Simulation summary

crystal & symmetry & case & method & remark & result \\
\hline
one Ru interstitial in carbon-doped oxide (SiCOH) with one in four bridges being CH2 & - & charge +2, mean over cells' lowest sites & r2SCAN & this method missed its lab check; the glass is a bond-switching model & distance from Ru to its nearest atom 2.24 Å \\
excess Ru atom in non-crystalline MgSiO3 & - & charge +1, mean over cells' lowest sites & r2SCAN & this method missed its lab check; a learned potential made the glass & distance from Ru to its nearest atom 2.10 Å \\
single interstitial Ru atom in a-SiBCN:H with 8% H & - & charge 0, mean over cells' lowest sites & r2SCAN & this method missed its lab check; the glass is a bond-switching model; the guest binds to a flaw of the glass in some cells & distance from Ru to its nearest atom 2.02 Å \\
cubic aluminum (Al) & Fm-3m & substitutional Ru on the Al site at the 1/2⟨110⟩ 60° dislocation, Burgers vector 1/2⟨110⟩, line along ⟨110⟩, glide plane (111), one defect per 8.5 Å of line & PBEsol & - & distance from Ru to its nearest atom (at the core) 2.62 Å; Löwdin charge of Ru (at the core) 0.17 e; distance of its best site from the core's centre 2.9 Å; excess Voronoi volume of its best site in the clean core -2.3 % \\
excess Ru atom in non-crystalline La2O3 & - & charge +4, mean over cells' lowest sites & r2SCAN & this method missed its lab check; a learned potential made the glass & distance from Ru to its nearest atom 1.92 Å \\
cubic tantalum (Ta) & Im-3m & substitutional Ru on the Ta site at the 1/2⟨111⟩ screw dislocation, Burgers vector 1/2⟨111⟩, line along ⟨111⟩, one defect per 8.5 Å of line & PBEsol & - & distance from Ru to its nearest atom (in the bulk) 2.78 Å; Löwdin charge of Ru (in the bulk) 0.18 e \\
an extra Ru atom in amorphous La2Si2O7 & - & charge +4, mean over cells' lowest sites & r2SCAN & this method missed its lab check; a learned potential made the glass & distance from Ru to its nearest atom 1.81 Å \\
an extra Ru atom in amorphous SiOCN with 11% H & - & charge 0, mean over cells' lowest sites & r2SCAN & this method missed its lab check; the glass is a bond-switching model & distance from Ru to its nearest atom 1.88 Å \\
added ruthenium atom in borosilicate glass with B:Si = 4:15 & - & charge +2, mean over cells' lowest sites & r2SCAN & this method missed its lab check; the glass is a bond-switching model & distance from Ru to its nearest atom 2.12 Å \\
excess Ru atom in non-crystalline Si3N4 & - & charge +4, mean over cells' lowest sites & r2SCAN & this method missed its lab check; a learned potential made the glass; charge or spin leaves the guest in some cells; the guest binds to a flaw of the glass in some cells & distance from Ru to its nearest atom 1.96 Å \\
an extra Ru atom in amorphous SiO2 with one OH group to six Si & - & charge +2, mean over cells' lowest sites & r2SCAN & this method missed its lab check; the glass is a bond-switching model & distance from Ru to its nearest atom 2.18 Å \\
Ru dissolved interstitially in a-SiCN:H with 39% H & - & charge 0, mean over cells' lowest sites & r2SCAN & this method missed its lab check; the glass is a bond-switching model & distance from Ru to its nearest atom 1.60 Å \\
an extra Ru atom in amorphous Y2Si2O7 & - & charge +4, mean over cells' lowest sites & r2SCAN & this method missed its lab check; a learned potential made the glass & distance from Ru to its nearest atom 1.89 Å \\
an extra Ru atom in amorphous AlN & - & charge 0, mean over cells' lowest sites & r2SCAN & this method missed its lab check; a learned potential made the glass & distance from Ru to its nearest atom 1.98 Å \\
excess Ru atom in non-crystalline Al2SiO5 & - & charge 0, mean over cells' lowest sites & r2SCAN & this method missed its lab check; a learned potential made the glass & distance from Ru to its nearest atom 2.15 Å \\
Ir & Fm-3m & Ru on Ir's site at the 1/2⟨110⟩ 60° dislocation, Burgers vector 1/2⟨110⟩, line along ⟨110⟩, glide plane (111), one defect per 8.1 Å of line & PBEsol & - & distance from Ru to its nearest atom (in the bulk) 2.69 Å; Löwdin charge of Ru (in the bulk) 0.12 e \\
excess Ru atom in non-crystalline Ta3N5 & - & charge +2, mean over cells' lowest sites & r2SCAN & this method missed its lab check; a learned potential made the glass & distance from Ru to its nearest atom 1.99 Å \\
excess Ru atom in non-crystalline Zr2Al2O7 & - & charge +4, mean over cells' lowest sites & r2SCAN & this method missed its lab check; a learned potential made the glass & distance from Ru to its nearest atom 1.88 Å \\
Ru dissolved interstitially in a-SiCN:H with 21% H & - & charge -1, mean over cells' lowest sites & r2SCAN & this method missed its lab check; the glass is a bond-switching model; the guest binds to a flaw of the glass in some cells & distance from Ru to its nearest atom 1.70 Å \\
Co & P63/mmc & Ru on Co's site at the basal ⟨a⟩ edge dislocation, Burgers vector 1/3⟨11-20⟩, line along ⟨1-100⟩, glide plane (0001), one defect per 8.7 Å of line & RPBE & - & distance from Ru to its nearest atom (at the core) 2.5 Å; Löwdin charge of Ru (at the core) -0.22 e; Hirshfeld moment of Ru (at the core) 0.79 μB; distance of its best site from the core's centre 4.3 Å; excess Voronoi volume of its best site in the clean core 6.7 % \\
an extra Ru atom in amorphous ZrO2 & - & charge 0, mean over cells' lowest sites & r2SCAN & this method missed its lab check; a learned potential made the glass & distance from Ru to its nearest atom 2.07 Å \\